Simulation summary

r²SCAN predicts that a (131)-oriented surface of monoclinic TiLi2O3 (space group C2/m) has a surface energy σ of 0.87 J m-2.

r²SCAN predicts that a (310)-oriented surface of tetragonal FeTi4 (space group I4/m) has a surface energy σ of 1.98 J m-2.